{"formula": "BaZn2AlGe", "sg": "No. 107", "xc": "MACE-MPA-0 (machine-learned potential)", "remark": "without LO-TO splitting", "highest zone-center phonon frequency [cm⁻¹]": 265}
{"formula": "Sr2CuGa", "sg": "No. 160", "case": "Na_Sr center (site 1 of 2), on 1 of 14 sublattice sites", "xc": "DFT (PBEsol)", "density of states within about 0.4 eV of the Fermi level [states/eV per atom]": 0.771}
{"formula": "NpNi2Si2", "sg": "No. 139", "case": "neutral C_i center, supercell size: 40 atoms", "xc": "HSE06 hybrid DFT", "density of states within about 0.4 eV of the Fermi level [states/eV per atom]": 0.322, "spin polarisation near the Fermi level [%]": -14.97, "net spin moment of the cell [μB]": 10.63}
{"formula": "HfZrMoZn", "sg": "No. 99", "xc": "r2SCAN meta-GGA", "volume [Å³ per atom]": 18.4}
{"formula": "ThCr2Si2-type SrCo2Si2", "xc": "r2SCAN meta-GGA", "density of states within about 0.4 eV of the Fermi level [states/eV per atom]": 0.450}
{"formula": "rock-salt CdS", "case": "Cd-site vanadium, with 12.5% vanadium", "xc": "PBEsol+U", "net spin moment of the cell [μB]": 2.938, "largest spin moment on one atom [μB]": 2.651}
{"formula": "PdAu8Zn6(0001)", "sg": "No. 148", "case": "t_film = 10.6 Å", "xc": "DFT-LDA", "remark": "doubtful: it includes the strain energy of another functional's geometry", "surface energy [J/m²]": 1.32}
{"formula": "RhPt2Ga2(10-11)", "sg": "No. 164", "case": "t_film = 8.8 Å", "xc": "mTASK", "work function [eV]": 4.72}